Calculated properties

formula & case & method & remark & result \\
\hline
CH$_3$CNHCH/Ru(10$\bar{1}$5) & - & optB88-vdW//rev-vdW-DF2 & the same calculation in rev-vdW-DF2 missed its lab check; some starts fell apart, so it may be short-lived & formation energy w.r.t. CH$_4$(g) + NH$_3$(g) + H$_2$(g) 2.20 eV \\
N on O's site in amorphous InGaZnO4 of low density (4.75 g/cm³) & at an O site originally bonded to Ga at 1.80 Å, Zn at 1.91 Å, Zn at 2.10 Å, Fermi level at the conduction band minimum, against ½N2 and ½O2 & HSE06 hybrid DFT & a learned potential made the glass; not checked against measurements, and a related check on crystals missed; a single hole may be bound too weakly; one site in one model & formation energy of the defect in the 0 charge state 4.46 eV \\
acac adsorbed on Co/Si-terminated CoSi2(110) & acac: acetylacetonate & r2SCAN+rVV10//rev-vdW-DF2 & the same calculation in rev-vdW-DF2 missed its lab check & formation energy w.r.t. CH$_4$(g) + H$_2$O(g) + H$_2$(g) 3.98 eV \\
adsorbed CHOH on N/Ti-terminated TiN(100) & - & r2SCAN+rVV10//rev-vdW-DF2 & the same calculation in rev-vdW-DF2 missed its lab check & formation energy w.r.t. CH$_4$(g) + H$_2$O(g) + H$_2$(g) 2.18 eV \\
AlFI3 adsorbed on Al/Rh-terminated RhAl(110) & - & rev-vdW-DF2 & this method missed its lab check; an adsorbate has partly split; some starts fell apart, so it may be short-lived & formation energy w.r.t. Al(s) + HF(g) + HI(g) + H$_2$(g) -7.74 eV \\
a-InGaZnO (In:Ga:Zn = 1:3:2) with one O atom replaced by N & fourfold O site in the pristine host with Ga at 1.82 Å and Zn at 1.99, 2.00 and 2.02 Å, E$_F$ = E$_C$, ½N$_2$ and ½O$_2$ as references & r2SCAN meta-GGA & a learned potential made the glass; not checked against measurements, and a related check on crystals missed; one site in one model & formation energy of the defect in the +1 charge state 5.85 eV; formation energy of the defect in the -1 charge state 3.84 eV \\
MoO(EtCp) adsorbed on Mo(110) & - & rev-vdW-DF2 & this method missed its lab check & formation energy w.r.t. Mo(s) + CH$_4$(g) + H$_2$O(g) + H$_2$(g) 3.84 eV \\
SiHCH3 adsorbed on Si-terminated NbSi2(10-12) & - & rev-vdW-DF2 & this method missed its lab check & formation energy w.r.t. CH$_4$(g) + SiH$_4$(g) + H$_2$(g) -0.75 eV \\
H adsorbed on the Ir(111) surface with 2.5 preadsorbed EtCp ligands per nm² & periodic surface cell of 1.61 square nanometres & r2SCAN+rVV10//rev-vdW-DF2 & the same calculation in rev-vdW-DF2 missed its lab check on clean surfaces & formation energy relative to H$_2$(g) -0.56 eV \\
SiHF/W(110) & - & r2SCAN+rVV10//rev-vdW-DF2 & the same calculation in rev-vdW-DF2 missed its lab check & formation energy w.r.t. HF(g) + SiH$_4$(g) + H$_2$(g) -3.42 eV \\
CHCHCHCCH adsorbed on Si-terminated NiSi2(111) & - & RPBE//rev-vdW-DF2 & the same calculation in rev-vdW-DF2 missed its lab check & reaction energy of formation from gaseous CH$_4$ and gaseous H$_2$ 7.83 eV \\
adsorbed Rh(CO)$_4$ on Rh(111) with preadsorbed CO at 4.0 per nm² & periodic surface cell of 1.01 square nanometres & optB88-vdW//rev-vdW-DF2 & the same calculation in rev-vdW-DF2 missed its lab check on clean surfaces; a ligand is bound by another atom than usual & formation energy w.r.t. Rh(s) + CH$_4$(g) + H$_2$O(g) + H$_2$(g) 4.42 eV; E$_{ads}$ − E$_{ads}$(clean surface), positive if weaker 0.09 eV \\
O$_2$ as a molecular interstitial in an amorphous oxide with cation composition In:Zn = 1:1 & E$_F$ = E$_{CBM}$, with respect to O$_2$(g), site bordering a void, geometry at charge 0: spin-triplet O$_2$, both O atoms without metal bonds & HSE06 hybrid DFT & a learned potential made the glass; not checked against measurements, and a related check on crystals missed; without dispersion; one site in one model & formation energy of the defect in the 0 charge state 0.97 eV; formation energy of the defect in the -1 charge state 0.51 eV; formation energy of the defect in the -2 charge state 0.53 eV \\
H_i point defect near the interface of a-HfO$_2$ on a-In$_2$O$_3$ & distance to interface 2 = 0.5 Å, in a-HfO$_2$, CN(O) = 1 at q = +1, CN(In) = 2 at q = -1, E$_F$ - E$_{VBM}$(a-In$_2$O$_3$) = 0, μ referenced to H$_2$ molecules & r2SCAN meta-GGA & one site in one model; its depth differs with its charge; not checked against measurements & formation energy, charge state +1 -2.01 eV; formation energy, charge state -1 3.23 eV \\
intact O$_2$ molecule in the interstitial space of amorphous In–Ga–Zn oxide (In/Ga/Zn = 1/3/6) & located by a void, where at net charge 0 it sits as triplet molecular O$_2$, one O free of metal bonds and the other forming a 2.43 Å Zn–O bond, electron chemical potential at the CBM, gaseous O$_2$ as reference state & r2SCAN meta-GGA & a learned potential made the glass; not checked against measurements, and a related check on crystals missed; without dispersion; one site in one model & formation energy of the defect in the 0 charge state 0.67 eV; formation energy of the defect in the -1 charge state 0.30 eV; formation energy of the defect in the -2 charge state 0.04 eV \\
an O vacancy near the interface of amorphous HfO2 on amorphous Al2O3 & 0.5 Å into the amorphous Al2O3 from interface 2, at a site bonded to 2 Al + 1 Hf, Fermi level at the VBM of amorphous HfO2, against O2 molecules & HISS & one site in one model; a nearby site is lower; a lower state of another sort isn't counted; not converged with the cell's size; a lower structure may be missing; not checked against measurements & formation energy, charge state +2 -1.06 eV \\